formula	symmetry	case	theory	remark	result
(OH + H)/Si(100)-(2×1) (one pair per dimer, all OH on one side of the row)	-	Cl atom (in Cl3Ge; bonded to Ge; accepting an H bond from O; one of 3 alike) of reacted GeCl4 (split into Cl3Ge (on Si) and Cl (on Si)), adsorbed at an areal density of 0.85/nm²	r²SCAN on r²SCAN+rVV10 geometries	the surface is metastable, as it has a lower form; includes a rearrangement of the slab; other products may be lower	initial-state Bader charge of Cl (no core hole) -0.52 e; final-state partial charge on Cl from Bader analysis, including the charge of the core hole 0.10 e; number of electrons gained by the adsorbate on core-hole formation from Bader analysis, which overestimates the charge transfer 0.30; spread of the Cl 2p3/2 initial-state shifts across like atoms (highest minus lowest) 0.22 eV
cleavage of the In–O bond by the oxygen atom of NH2OH in an In(OH)2(H2O)-OIn(OH)2(H2O) cluster representing In2O3 in water	-	microsolvated by 3 extra waters, 1 mol/L etchant, metal binds the entering ligand first	ωB97M-V/C-PCM//B3LYP-D4	this method missed its lab check; in ωB97M-V/SMD it lies below a neighboring minimum, so is no barrier from that side; includes the metal's uptake of water; the metal may hold too few waters; forms with a further bridge, which can be much lower, were left out	Gibbs free energy of TS3 (In-O bond cleavage) relative to the separated reactants at 25 °C -50.0 kJ/mol
reaction Co(Cp)* → Co(cyclo[CCHCHCHCH])* + H* on Co(0001)	-	-	harmonic transition-state theory on RPBE//rev-vdW-DF2	an adsorbate's ring lies on the surface, and has nearly left its metal	log10 of the reverse rate constant in s⁻¹ at 300 °C, per site at unit coverages 7.5
reaction WBr5(g) + 5/2 H2(g) → W(s) + 5 HBr(g)	-	-	rev-vdW-DF2	this method missed its lab check, putting depositions too far uphill	reaction energy (electronic) 0.91 eV; thermodynamic driving force as ΔG of reaction at 200 °C, each gas at 1 bar -0.20 eV; thermodynamic driving force as ΔG of reaction at 300 °C, each gas at 1 bar -0.42 eV; thermodynamic driving force as ΔG of reaction at 400 °C, each gas at 1 bar -0.63 eV
Al4Sb3As	P-43m	Ir on Al's site, an ordered alloy	r²SCAN+rVV10 with HSE06 band edges	a charge may not be stable	q_max (stable charge states) 2 e
Ca/Sn co-substituted wurtzite AlN with cation-site fractions of 12.5% Ca and 12.5% Sn	-	stress-free, single Al36Ca6Sn6N48 special quasirandom structure, lowest-barrier path found without constraints for polarization reversal in 48 formula units	PBEsol	not checked against measurements	ferroelectric switching barrier 67.6 meV per formula unit
gallium zinc oxide (amorphous, 5 Ga per 1 Zn)	-	O atom (bonded to 2 Ga and 1 Zn at 1.87 to 1.99 Å) (the lower in coupling of 2 such), melt-quench model no. 7, without defects	HSE06 on r²SCAN geometries	such values missed their lab check; a learned potential made the glass	C_Q(¹⁷O) -4.17 MHz
the aqueous cleavage of the Y-O bond of Y(OH)F(H2O)-OY(OH)2(H2O) (a cluster model of Y2O3) by water	-	3 further explicit waters, in pure water, hydrolysis	LC-ωPBE-D3(BJ)/SMD//B3LYP-D4	this method missed its lab check; the change with temperature is unreliable; the metal has fewer neighbors than in many solids, so may react far more easily than its film; the metal may hold too few waters; ωB97M-V's barriers on metals are below measured ones; forms with a further bridge, which can be much lower, were left out	log10 k (Eyring, per bond, k in s⁻¹, 80 °C, pure water) 7.5; log10 k (Eyring, per bond, k in s⁻¹, 160 °C, pure water) 8.3
Ir(100) with adsorbed cyclo-CCCH2CH2CHCHCH2CH2	-	-	rev-vdW-DF2	-	d_min(C–Ir), adsorbate C to surface Ir 2.07 Å; maximum C-C bond length within the adsorbate 1.57 Å; carbon–hydrogen bond length in the adsorbate 1.16 Å
MgAl2O4	Fd-3m	spinel, shear system (111)[1-10], other stress components relaxed	r2SCAN	not checked against measurements; in r2SCAN an instability sets in before the peak	engineering shear strain γ at the ideal shear strength 42 %
N-modified Cu(110) (8.4 N nm⁻² added to the bare surface)	-	recoil ejection of N from the surface, single trajectory, topmost N bonded to 4 Cu atoms of the slab and given 6.308 eV of kinetic energy along the outward normal, 0.72 nm² supercell, T = 0 K	r²SCAN molecular dynamics	-	increase in potential energy at t = 81.39 fs 5.49 eV
*CH3CHCH3 → *CH3CCH3 + *H on Ni2Al3(10-11) (Al-terminated)	-	-	r²SCAN+rVV10//rev-vdW-DF2	the same calculation in rev-vdW-DF2 missed its lab check	activation barrier relative to the adsorbed reactant 1.40 eV
amorphous In-Ga-Zn-O (In:Ga:Zn = 3:2:1)	-	O atom (bonded to 3 In and 1 Ga; 3.65 Å from the defect) at an O vacancy (charge +2; the missing O was bonded to 4 In; nearest metals In at 2.3 Å, In at 2.4 Å, In at 2.6 Å, In at 2.7 Å and Ga at 3.3 Å)	LAK on r²SCAN geometries	such values missed their lab check; a learned potential made the glass; the structure isn't a minimum in HSE06	C_Q(¹⁷O) -2.70 MHz
Nb	-	diffusion of the Ru_Nb-V_Nb complex, path: the lowest for long-range travel	RPBE	an unconfirmed saddle	E_mig 1.53 eV
RuAl	Pm-3m	vacancy-mediated Bi diffusion, substitutional on the Al site, paired with V_Al	r2SCAN	this method missed its lab check; a structure wasn't relaxed in its final electronic state; an upper bound; the vacancy wasn't relaxed in its final electronic state	activation energy for diffusion with a frozen-in vacancy concentration 3.03 eV
Mg on Ga's site near the interface of amorphous HfO2 on amorphous InGa3Zn2O8	-	0.5 Å into the amorphous InGa3Zn2O8 from interface 2, at a site bonded to 4 O	HISS	one site in one model; involves a charge at which the stack's own anions bond to each other; the same calculation in HSE06 missed its lab check	thermodynamic charge-state transition energy (+1/-1) measured from the valence band top of amorphous InGa3Zn2O8 1.95 eV
the aqueous cleavage of the Sn-O bond of Sn(OH)3-OSn(OH)3 (a cluster model of SnO2) by H2O2 (keeping its O-O bond)	-	3 further explicit waters, etchant at 1 mol/L, a path on which the metal first binds the new group	ωB97M-V/SMD//B3LYP-D4	this method missed its lab check; the change with temperature is unreliable; the metal has fewer neighbors than in many solids, so may react far more easily than its film; the metal may hold too few waters; ωB97M-V's barriers on metals are below measured ones; forms with a further bridge, which can be much lower, were left out	effective activation Gibbs energy at 80 °C (maximum rise above the lowest preceding minimum, reactants included) 41.1 kJ/mol; per-bond log10 TST rate (rate in s⁻¹) for 1 M etchant at T = 80 °C 6.8
indium zinc oxide (amorphous, 5 In per 1 Zn)	-	In atom (bonded to 6 O; 2.94 Å from the defect) at interstitial H (charge -1; as H on metal; nearest metals In at 1.8 Å, Zn at 1.9 Å, In at 2.8 Å, Zn at 2.9 Å and In at 2.9 Å)	HSE06 on r²SCAN geometries	such values missed their lab check, which had only other elements; a learned potential made the glass; usually not the lowest form at this charge	¹¹⁵In NMR quadrupolar coupling parameter C_Q 211 MHz
monoclinic ZrO2	P21/c	Mg on Zr's site next to Ti on Zr's site, charge -1, spin 1/2, about C1 symmetry, nucleus: Ti with 7 O at 1.78 to 2.51 Å, part of the defect, 4.22 Å from the atom with the most spin	DD-PBE0 on HSE06 geometries	not checked against measurements; this charge is never the stable one	quadrupole coupling constant eQV_zz/h for titanium-47 21.1 MHz
aqueous [TiF3(OH)2]²⁻	-	trigonal bipyramidal, doublet	B3LYP-D4/C-PCM with no outer waters	-	bond distance d(O–H) for the H with the most positive atomic charge 0.969 Å; ZPVE 78.1 kJ/mol; ligancy of Ti 5
amorphous SiO2 on single-layer MoS2	-	added F atom (bonded to 1 H at 1.02 Å; 0.9 Å into the amorphous SiO2 from the interface) at an S vacancy with added 2 F (charge 0; 0.8 Å into the monolayer MoS2 from the interface) in a stack	PBEsol ΔSCF on HSE06+D3(BJ) geometries	atoms' shifts narrowly missed their lab check; one small model of the interface	F 1s core binding energy relative to EV of monolayer MoS2, with one-line calibration to experiment 682.32 eV
gas-phase reaction Ni(acac)2 + NH2 → Ni(CH3C(O)CHC(CH2)O)(acac) + NH3	-	acac: acetylacetonate	PW6B95-D3(BJ)//ωB97X-D3(BJ)	the same calculation in ωB97M-V missed its lab check on transition metals' reaction enthalpies; a ground state's spin is unsure	H(products) − H(reactants) at 298 K -58.3 kJ/mol
fluorinated monoclinic HfO2(-111), with 18.3 F per nm²	-	intact adsorbed MgCp2, coverage 0.76 per nm²	r²SCAN on r²SCAN+rVV10 geometries	the surface is metastable, as it has a lower form; partly dissociated, with a bond stretched by over 18%; a bond of the surface opens	change in vacuum level on adsorption (after minus before) -1.33 eV
gas-phase dissociation AsMe2(NEt2)⁺ → AsMe(NEt2) + CH3⁺	-	-	ωB97M-V//ωB97X-D3(BJ)	not checked against measurements	dissociation energy D_0 5.16 eV